* chalcopyrite silver aluminium selenide: DFT-r2SCAN modulus of rigidity (G) 18 GPa, E 48 GPa
* Al₃As₇O₁₈ in P-43n: DFT-r2SCAN modulus of rigidity (G) 24 GPa, E 63 GPa
* BiCd₂Y₅ in I4/mcm: DFT-r2SCAN modulus of rigidity (G) 32 GPa, E 82 GPa
* Y₂O₄ in C2/m: DFT-r2SCAN modulus of rigidity (G) 48.6 GPa, E 131 GPa
* Al₅Pd₂AgO₁₀H₂ in R-3m: DFT-r2SCAN modulus of rigidity (G) 81 GPa, E 215 GPa
* MoZrC₂ in R3m: DFT-r2SCAN modulus of rigidity (G) 182 GPa, E 450 GPa
* Ni₃Rb₂SbO₈ in P-1: r²SCAN+U modulus of rigidity (G) 34 GPa, E 90 GPa
* Be₄SeS₃ in P-43m: r²SCAN+rVV10 modulus of rigidity (G) 67 GPa, E 162 GPa
* ZrBeAl in P-6m2: r²SCAN+rVV10 modulus of rigidity (G) 100 GPa, E 234 GPa
* SrSb₂Te₈Se₂ in C222₁: DFT-r2SCAN modulus of rigidity (G) 10 GPa, E 24 GPa
* Bi₂Ba₄Te in I-42d: r²SCAN+rVV10 modulus of rigidity (G) 18 GPa, E 45 GPa
* ZnBaSb₂ in I4/mmm: r²SCAN+rVV10 modulus of rigidity (G) 27 GPa, E 66 GPa
* Pt₂SiS₆ in R-3: r²SCAN+rVV10 modulus of rigidity (G) 33 GPa, E 80 GPa
* mercury indium sulfide in I-4: r²SCAN+rVV10 modulus of rigidity (G) 16 GPa, E 42 GPa
* TiGaLiGeO₆ in P1: DFT-r2SCAN modulus of rigidity (G) 49 GPa, E 128 GPa
* Hg₃Mg₃Rb₄Te₈ in C2: r²SCAN+rVV10 modulus of rigidity (G) 9 GPa, E 23 GPa